a-Al2O3 (7.2 OH/nm²), MoO2Cl2 adsorbed on a full inhibitor layer of octylphosphonic acid (bound by OctPO3H2 → OctPO3H2*; 4.5 per nm²), simulation cell cross-section 1.11 nm²
functional: transition-state theory on optB88-vdW//r²SCAN+rVV10
remark: not checked against measurements; one patch of a glass that a learned potential made; the reference layer relaxed to a lower form; the slab has a lower form; with estimated vibrations
250 °C rate constant for desorption as the intact molecule, as log10(k/s⁻¹): 12.8

a-HfO2 (6.7 OH/nm²), reaction [C6H6N]* + ZrCl4 → Cl* + [C6H6N]ZrCl3 at a full inhibitor layer of aniline (bound by aniline + OH* → C6H6N* + H2O; 4.2 per nm²), less one molecule per cell,, at a gas pressure of 10 Pa, in a 1.19 nm² simulation cell
functional: transition-state theory on optB88-vdW//r²SCAN+rVV10
remark: not checked against measurements; from a constrained structure, not a true saddle; in the adsorbed product the ligand only bridges to the surface; one patch of a glass that a learned potential made; the constraint may raise the top; the products lie above the transition state; with estimated vibrations
log10 of the net turnover frequency in s⁻¹ at 150 °C, neglecting competing reactions: -3.6
log10 of the net turnover frequency in s⁻¹ at 250 °C, neglecting competing reactions: 0.5
log10 of the net turnover frequency in s⁻¹ at 350 °C, neglecting competing reactions: 1.9

bare Ru(0001), reaction Ru(tmm)(CO)3 → Ru(tmm)(CO)2* + CO* (Ru(tmm)(CO)3 = tricarbonyl(trimethylenemethane)ruthenium) at a full inhibitor layer of 1-hexene (bound by BuCHCH2 → C6H11* + ½ H2; 4.4 per nm²), 1.57 nm² cell, gas at 10 Pa
functional: transition-state theory on r²SCAN+rVV10
remark: not checked against measurements; an unconfirmed saddle; the inhibitors move aside, over an unknown barrier; the top may be a constrained point on the way into the layer; with estimated vibrations
Arrhenius E_a of the reaction from the adsorbed state at 250 °C: 0.45 eV
log10 of the surface reaction rate constant relative to the adsorbed state, k in s⁻¹, T = 250 °C: 8.1
log10(k_−1/s⁻¹) for the reverse step at 250 °C: 10.5
log10(r_fwd / s⁻¹) per site at 250 °C, reverse reaction neglected: -1.1

a-SiO2 (4.1 OH/nm²), reaction AlHMe2 → AlC2H6* + H* (AlHMe2 = hydridodimethylaluminium), simulation cell cross-section 1.45 nm²
functional: HSE06-D3(BJ)//r²SCAN+rVV10
remark: not checked against measurements; one patch of a glass that a learned potential made; the slab has a lower form
energy change of reaction from isolated reactants to adsorbed products: -2.22 eV

amorphous Si2N2O (1.7 NH2/nm², 3.4 OH/nm², 3.4 NH/nm²), reaction O-H* + Mo(PhEt)2 → O-Mo(PhEt)(PhEt·H)* (Mo(PhEt)2 = bis(ethylbenzene)molybdenum), simulation cell cross-section 1.18 nm²
functional: rev-vdW-DF2//r²SCAN+rVV10
remark: not checked against measurements; its edge-sharing tetrahedra may be unusually reactive; one patch of a glass that a learned potential made; the slab has a lower form
energy change of reaction from isolated reactants to adsorbed products: -0.07 eV

bare copper(111), bis(ethylcyclopentadienyl)ruthenium adsorbed on a full inhibitor layer of 1,2,4-triazole (bound by triazole → C2H2N3* + ½ H2; 5.4 per nm²), simulation cell cross-section 1.48 nm²
functional: rev-vdW-DF2//r²SCAN+rVV10
remark: not checked against measurements
energy of molecular adsorption, with negative values meaning bound: -0.78 eV

bare cubic TaN(100), distorted, reaction HfCl4 → HfCl3* + Cl* at a full inhibitor layer of butylphosphonic acid (bound by BuPO3H2 → PC4H10O3* + ½ H2; 5.2 per nm²), at a gas pressure of 10 Pa, in a 1.54 nm² simulation cell
functional: transition-state theory on r²SCAN+rVV10
remark: not checked against measurements; a structure isn't fully relaxed; from a constrained structure, not a true saddle; its electronic state is in doubt; the final products' energy is unknown; the ideal slab's distortion is peculiar to this cell; with estimated vibrations
log10 of the net turnover frequency in s⁻¹ at 150 °C, neglecting competing reactions: -74.2
log10 of the net turnover frequency in s⁻¹ at 250 °C, neglecting competing reactions: -60.2
log10 of the net turnover frequency in s⁻¹ at 350 °C, neglecting competing reactions: -50.7

amorphous RuO2 film on Ru(0001) bearing 3.8 OH/nm² (model of the native oxide on Ru), reaction [C4H11O3P]* + Ru(tmm)(CO)3 → [C4H11O3P]Ru(tmm)(CO)2* + CO (Ru(tmm)(CO)3 = tricarbonyl(trimethylenemethane)ruthenium) at a full inhibitor layer of butylphosphonic acid (bound by BuPO3H2 + OH* → PC4H10O3* + H2O; 3.8 per nm²), simulation cell cross-section 1.57 nm²
functional: optB88-vdW//r²SCAN+rVV10
remark: not checked against measurements; its electronic state is in doubt; one patch of a glass that a learned potential made
transition-state energy referenced to the reactants at infinite separation: 0.96 eV
activation energy from the adsorbed state: 1.83 eV
energy change of reaction from isolated reactants to adsorbed products: 0.35 eV
net reaction energy with reactants and products at infinite separation: 0.77 eV

bare tungsten(110), reaction [C4H9S]* + SiH2(NEt2)2 → NEt2* + [C4H9S]SiH2(NEt2) (SiH2(NEt2)2 = bis(diethylamino)silane) at a full inhibitor layer of butanethiol (bound by BuSH → C4H9S* + ½ H2; 6.1 per nm²), at a gas pressure of 10 Pa, in a 1.48 nm² simulation cell
functional: transition-state theory on r²SCAN+rVV10
remark: not checked against measurements; from a constrained structure, not a true saddle; the final products' energy is unknown; with estimated vibrations
log10 of the net turnover frequency in s⁻¹ at 150 °C, neglecting competing reactions: -108.8
log10 of the net turnover frequency in s⁻¹ at 250 °C, neglecting competing reactions: -88.6
log10 of the net turnover frequency in s⁻¹ at 350 °C, neglecting competing reactions: -74.9

clean TiN (100) facet, reaction Co(CO)3(NO) → O* + C3CoNO3* at a full inhibitor layer of butanethiol (bound by BuSH → C4H9S* + ½ H2; 5.6 per nm²), simulation cell cross-section 1.78 nm²
functional: r²SCAN+rVV10
remark: not checked against measurements; a higher saddle may lie on the way; an unconfirmed saddle; the inhibitors move aside, over an unknown barrier; the reference layer relaxed to a lower form
transition-state energy referenced to the reactants at infinite separation: 2.05 eV
transition-state destabilization by the inhibitor (positive if raised), inhibited minus uninhibited surface at their respective best sites: 4.00 eV

Ge(100)-(2×1):H with one H per dimer atom, (tert-butyl)phosphine adsorbed, simulation cell cross-section 1.28 nm²
functional: r²SCAN+rVV10
dipole moment change per cell upon adsorption (positive end outward = positive): 0.24 e Å
zero-point energy correction to the adsorption energy: 0.02 eV
entropy change on adsorption (harmonic approximation, 250 °C, 1 bar): -153 J/(mol K)

AlN(0001), with NH2 on three in four of the top Al atoms and NH3 on the rest, carrying the product of Mo(cht)(CO)3 → Mo(cht)(CO)2* + CO, H2 adsorbed, simulation cell cross-section 1.00 nm²
functional: ωB97M-V//r²SCAN+rVV10
remark: not checked against measurements; the polar slab has an unscreened field
energy of molecular adsorption, with negative values meaning bound: -0.10 eV

W native oxide, modeled as a-WO3 with 4.1 OH/nm², tricarbonyl(trimethylenemethane)ruthenium adsorbed on a full inhibitor layer of 3-hexyne (bound by hexyne + H* → C6H11*; 2.7 per nm²), simulation cell cross-section 1.46 nm²
functional: rev-vdW-DF2//r²SCAN+rVV10
remark: not checked against measurements; one patch of a glass that a learned potential made
energy of molecular adsorption, with negative values meaning bound: -0.58 eV

bare molybdenum(110), H2 adsorbed on a full inhibitor layer of trimethoxy(phenyl)silane (bound by SiPh(OMe)3 → SiC9H13O3* + ½ H2; 1.3 per nm²), simulation cell cross-section 1.54 nm²
functional: transition-state theory on optB88-vdW//r²SCAN+rVV10
remark: r2SCAN+rVV10 missed its lab check on layers' densities and losses
molecular desorption activation energy from the local Arrhenius slope at 250 °C: 0.17 eV
150 °C rate constant for desorption as the intact molecule, as log10(k/s⁻¹): 12.6
250 °C rate constant for desorption as the intact molecule, as log10(k/s⁻¹): 13.0

a-InGaZnO4 (6.9 OH/nm²), reaction Ru(tmm)(CO)3 → Ru(tmm)(CO)2* + CO (Ru(tmm)(CO)3 = tricarbonyl(trimethylenemethane)ruthenium) at a full inhibitor layer of aniline (bound by aniline + OH* → C6H6N* + H2O; 4.3 per nm²), at a gas pressure of 10 Pa, in a 1.16 nm² simulation cell
functional: transition-state theory on HSE06-D3(BJ)//r²SCAN+rVV10
remark: not checked against measurements; from a constrained structure, not a true saddle; its electronic state is in doubt; one patch of a glass that a learned potential made; the final products' energy is unknown; the slab has a lower form; with estimated vibrations
log10 of the net turnover frequency in s⁻¹ at 150 °C, neglecting competing reactions: -54.4
log10 of the net turnover frequency in s⁻¹ at 250 °C, neglecting competing reactions: -44.1
log10 of the net turnover frequency in s⁻¹ at 350 °C, neglecting competing reactions: -37.1

wurtzite-phase ZnO(0001) hydroxylated to a coverage of 5.6 bridge-bonded OH per nm², reaction [C6H6N]* + Hf(NMe2)4 → NMe2* + [C6H6N]Hf(NMe2)3 (Hf(NMe2)4 = tetrakis(dimethylamido)hafnium) at a full inhibitor layer of aniline (bound by aniline + OH* → C6H6N* + H2O; 4.9 per nm²), less one molecule per cell,, simulation cell cross-section 1.44 nm²
functional: r²SCAN+rVV10
remark: not checked against measurements; a surface atom is drawn up, over an unknown barrier; in the adsorbed product the ligand only bridges to the surface; other bonds change too; the polar slab has an unscreened field
energy change of reaction from isolated reactants to adsorbed products: 1.40 eV

Si0.5Ge0.5(100)-(2×1):H (1 H per dimer atom), MoF6 adsorbed, simulation cell cross-section 1.22 nm²
functional: r²SCAN+rVV10
remark: an electron probably moves on adsorption; one random arrangement of the alloy
shortest F–Ge distance between the molecule and the surface (F in the molecule, Ge in the surface): 3.09 Å
maximum Mo-F bond strain in the molecule on adsorption: 3 %

hydroxylated monoclinic ZrO2(-111), with 4.5 bridging OH per nm², reaction Zr(NMe2)4 → Zr(NMe2)3* + NMe2* (Zr(NMe2)4 = tetrakis(dimethylamido)zirconium) at a full inhibitor layer of butanethiol (bound by BuSH + OH* → C4H9S* + H2O; 3.0 per nm²), less one molecule per cell,, 1.33 nm² cell, gas at 10 Pa
functional: transition-state theory on HSE06-D3(BJ)//r²SCAN+rVV10
remark: not checked against measurements; a lower path may exist; from a constrained structure, not a true saddle; the rate leaves out the wait in a deeper state, so may be far too fast; the top may be a constrained point on the way into the layer; the top of the way in, as none of the reaction's own was located; with estimated vibrations
log10 of the surface reaction rate constant relative to the adsorbed state, k in s⁻¹, T = 250 °C: 7.4

bare Rh(111), reaction MoCl5 → MoCl4* + Cl* at a full inhibitor layer of aniline (bound by aniline → C6H6N* + ½ H2; 3.0 per nm²), less one molecule per cell,, 0.99 nm² cell
functional: optB88-vdW//r²SCAN+rVV10
remark: not checked against measurements; its electronic state is in doubt; other bonds change too; r2SCAN+rVV10's magnetism here may be an artefact; the inhibitors move aside, over an unknown barrier
transition-state energy referenced to the reactants at infinite separation: -2.71 eV
transition-state destabilization by the inhibitor (positive if raised), inhibited minus uninhibited surface at their respective best sites: 1.37 eV
energy change of reaction from isolated reactants to adsorbed products: -3.13 eV

bare WC(0001), ending in W versus amorphous SiO2 with 4.1 OH per nm², initial uptake of Mo(CO)6 with no inhibitor, precursor partial pressure 10 Pa
functional: transition-state theory on rev-vdW-DF2//r²SCAN+rVV10 (no better than guessing on published processes)
remark: this method missed its lab check on sticking probabilities; first steps on ideal surfaces, not a film's selectivity; one patch of a glass that a learned potential made; the slab has a lower form; this approach missed its lab check on selectivity; uptake on WC(0001) may be too high
log10 of the uptake rate ratio, WC(0001) versus SiO2, 150 °C: 11.6
log10 of the uptake rate ratio, WC(0001) versus SiO2, 250 °C: 10.3
log10 of the uptake rate ratio, WC(0001) versus SiO2, 350 °C: 9.3

non-crystalline MoO3 bearing 4.1 surface OH per nm² as a stand-in for the native oxide of Mo metal in comparison with non-crystalline SiO2 bearing 4.1 surface OH per nm², initial uptake of bis(cyclopentadienyl)dihydridomolybdenum with no inhibitor, precursor partial pressure 10 Pa
functional: transition-state theory on HSE06-D3(BJ)//r²SCAN+rVV10 (no better than guessing on published processes)
remark: r2SCAN+rVV10 missed its lab check on sticking probabilities; first steps on ideal surfaces, not a film's selectivity; one patch of a glass that a learned potential made; the limits are for a further step that takes 1 s or no time; the slab has a lower form; this approach missed its lab check on selectivity; uptake on SiO2 may be too high; uptake on oxidised Mo is rough
lower bound on log₁₀(r_Mo,ox/r_SiO2) for oxidized Mo at 350 °C: -5.1

bare C54 TiSi2(001) surface, H2 adsorbed on a full inhibitor layer of pyridine (bound by pyridine → C5H4N* + H*; 3.8 per nm²), simulation cell cross-section 1.57 nm²
functional: optB88-vdW//r²SCAN+rVV10
remark: r2SCAN+rVV10 missed its lab check on layers' densities and losses; the slab has a lower form
energy of molecular adsorption, with negative values meaning bound: -0.10 eV

bare NiSi(010) slab cut from the Pnma cell with b as its shortest edge, bis(ethylcyclopentadienyl)ruthenium adsorbed on a full inhibitor layer of aniline (bound by aniline → C6H6N* + H*; 2.7 per nm²), less one molecule per cell,, simulation cell cross-section 1.13 nm²
functional: transition-state theory on optB88-vdW//r²SCAN+rVV10
remark: not checked against measurements; crowded by its periodic images; the slab has a lower form; with estimated vibrations
molecular desorption activation energy from the local Arrhenius slope at 250 °C: 1.38 eV
150 °C rate constant for desorption as the intact molecule, as log10(k/s⁻¹): 1.8
250 °C rate constant for desorption as the intact molecule, as log10(k/s⁻¹): 4.9
350 °C rate constant for desorption as the intact molecule, as log10(k/s⁻¹): 7.1